Within r²SCAN+rVV10, cubic ordered Hg0.25Cd0.75Te (P-43m) is found to have a volume of 34.6 Å³ per atom.
orthorhombic SnSc2S4 (Pnma) was studied in r2SCAN, where its formation energy equals -1.67 eV per atom.
Within PBEsol, TiTc2Sb (Fm-3m) is found to have a bulk modulus of 232 GPa.
Within r²SCAN+rVV10, rhombohedral lithium metavanadate (R-3) is found to have a formation energy of -2.56 eV per atom.
Within HSE06, rhombohedral silver tantalate (R-3c) is found to have a calculated least direct gap of 3.50 eV.
Within r2SCAN, monoclinic Te2Se (C2) is found to have a volume of 33.3 Å³ per atom.
Within r2SCAN, trigonal Ca2TeF2 (P-3m1) is found to have a volume of 20.9 Å³ per atom.
tetragonal Al2HgSiSb4 (I-42m) (temperature: 300) was studied in r2SCAN, where its lattice thermal conductivity in its best direction at 300 K by the Boltzmann equation in r2SCAN equals 5.48 W/(m K), its mean lattice thermal conductivity with one isotope of each element at 300 K by the Boltzmann equation in r2SCAN equals 5.24 W/(m K), its share of the heat-carrying phonons' scattering that is by four-phonon collisions at 300 K by the Boltzmann equation in r2SCAN equals 19.4 %, its free path beyond which half of the heat is carried at 300 K by the Boltzmann equation in r2SCAN equals 90.2 nm, its lattice thermal conductivity along a at 300 K by the Boltzmann equation in r2SCAN equals 5.48 W/(m K) and its lattice thermal conductivity along b at 300 K by the Boltzmann equation in r2SCAN equals 5.48 W/(m K).
Within Boltzmann equation in r²SCAN, Ba2Sn3O8 (C2/m) is found to have a share of the lattice thermal conductivity that is tunnelling between modes at 300 K by the Boltzmann equation in r2SCAN of 3.40 %, a ratio of the best direction's lattice thermal conductivity to the worst's at 300 K by the Boltzmann equation in r2SCAN of 1.58, a lattice thermal conductivity in its worst direction at 300 K by the Boltzmann equation in r2SCAN of 5.12 W/(m K), a mean width of the phonons, as a share of their frequency, in r2SCAN at 300 K of 1.7 % and a mean lattice thermal conductivity in r2SCAN at 300 K of 6.56 W/(m K).
Within r²SCAN with the coupling to phonons, monoclinic Ir2La6O (P21/c) is found to have a Sommerfeld coefficient γ in r2SCAN of 19.35 mJ/(mol K²).
tetragonal LaCaC4 (I41/amd) was studied in r2SCAN, where its width of the clear window above the lowest plasmon equals 0.90 eV, its width of the hyperbolic range of photon energy equals 0.19 eV, its chroma C* equals 48, its lightness L* equals 50, its redness a* equals 33 and its yellowness b* equals 34.
Within r²SCAN+rVV10, cubic cesium hexachlorotitanate (Fm-3m) is found to have a shear modulus of 8 GPa and a Young's modulus of 21 GPa.